Computed values

## zinc tungsten oxide (C2/c), 2D form, 2 layers
HSE06@PBE results
ionization potential: 8.9 eV

## Sc2InY2N5 (Immm), (010) surface, 7.0 Å film
DFT-PBEsol results
ionization potential: 3.7 eV

## InGaSSe (P3m1), 2D form, 2 layers
PBE+D3(BJ) results
ionization potential: 5.8 eV

## AlCl3 (C2/m), sheet, 1 layer
PBE+rVV10L results
ionization potential: 7.9 eV